Q: What does OFR2 give for Sc4BiTeS2 [Pmmm] (remark: doubtful: it includes the strain energy of another functional's geometry)?
A: The ΔH_mix relative to Sc4BiS3 (Pmmm) and Sc4BiTe3 (Pmmm) is 116.1 meV atom⁻¹.